Computed values

When MnPt3O8 (space group R-3m) (at 600 K) is calculated with r2SCAN+rVV10, the median free path (heat carriers) is 72 nm, the median speed (heat carriers) is 3.5 km/s and the median lifetime (heat carriers) is 17 ps.
We ran r2SCAN+SOC on holes in the valence band of zinc-blende indium antimonide (space group F-43m) (remark: The undoped crystal's own electrons and holes change the coefficient by 10 μV/K or more up to 10¹⁹ per cm³ at 300 K, up to 10¹⁹ at 600 K and up to 10¹⁹ at 900 K, and the second set's often at heavier doping and lower temperature too. Those values, of which some even have their sign reversed, hang on the gap, and on giving electrons and holes the same relaxation time. r2SCAN can close a real gap. HSE06 gives these bands a gap of 0.12 eV) and found that its Seebeck coefficient at 300 K (doping 1e+18 per cm³) is 21 μV/K, its Seebeck coefficient at 300 K (doping 1e+19 per cm³) is 185 μV/K and its Seebeck coefficient at 300 K (doping 1e+20 per cm³) is 72 μV/K.
When Ba3Pt2ZrO9 (space group P63/mmc) (absolute temperature 600 K) is calculated with r2SCAN meta-GGA, the lattice thermal conductivity is 1.9 W/(m K), the isotopically pure lattice thermal conductivity is 1.9 W/(m K), the lattice thermal conductivity in 100 nm grains is 1.7 W/(m K), the lattice thermal diffusivity is 0.69 mm²/s, the isochoric heat capacity is 2.72 MJ/(m³ K) and the heat capacity weighted anharmonic linewidth percent of frequency is 4.4.
We ran r2SCAN meta-GGA on CoGa3 (space group P42/mnm) and found that its plasma energy (a) is 2.5 eV and its plasma energy (c) is 2.6 eV.
When holes in the valence band of β-strontium cyanamide is calculated with HSE06+SOC, the Seebeck coefficient at 300 K (doping 1e+18 per cm³) is 588 μV/K, the Seebeck coefficient at 300 K (doping 1e+19 per cm³) is 391 μV/K, the Seebeck coefficient at 300 K (doping 1e+20 per cm³) is 208 μV/K and the Seebeck coefficient at 300 K (doping 1e+21 per cm³) is 75 μV/K.
When CsCoF3 (space group C2/m) (absolute temperature 300 K) is calculated with r2SCAN+U, the lattice thermal conductivity is 1.9 W/(m K), the isotopically pure lattice thermal conductivity is 1.9 W/(m K), the lattice thermal conductivity in 100 nm grains is 1.5 W/(m K), the lattice thermal diffusivity is 0.83 mm²/s, the isochoric heat capacity is 2.25 MJ/(m³ K) and the heat capacity weighted anharmonic linewidth percent of frequency is 3.7.
When NiGaCr4Se8 (space group F-43m) (at 300 K) is calculated with r2SCAN meta-GGA, the cubic forces at classical thermal displacements percent of harmonic is 18, the four phonon percent of heat carrying phonons scattering is 7 and the tunnelling percent of conductivity is 2.
We ran r2SCAN meta-GGA on YRu3Si2 (space group P6/mmm) and found that its percent change of axes for 1 percent of volume (a) is 0.40 and its percent change of axes for 1 percent of volume (c) is 0.20.
When ZnGaAlTeSe3 (space group P1) is calculated with r2SCAN meta-GGA, the powder d is 28.1 pm/V, the largest d with pump and harmonic polarised alike is 42.4 pm/V and the Miller ratio is 0.149 pm/V.
We ran r2SCAN+rVV10 on Ga2SeS2 (space group I41md) and found that its volume is 24.3 Å³/atom.
We ran r2SCAN+U and HSE06 on SrV2O5 (space group Pmmn) and found that its static permittivity is 8.7.
When electrons in BaHf(PO4)2 (space group P-3m1) is calculated with HSE06+SOC, the highest power factor over relaxation time (300 K) is 3.7 ×10¹⁰ W/(m K² s), the highest power factor over relaxation time (600 K) is 10 ×10¹⁰ W/(m K² s) and the highest power factor over relaxation time (900 K) is 16 ×10¹⁰ W/(m K² s).